| formula | symmetry | theory | calculated largest Eg near the Fermi energy [eV] | calculated gap between the highest occupied and lowest unoccupied levels [eV] | observed |
|---|---|---|---|---|---|
| 15R-ZnS | R3m, rhombohedral | rMS-RPBEl | 2.622 | 2.622 | ZnS (phase not stated): band gap 3.8 eV (n-type) |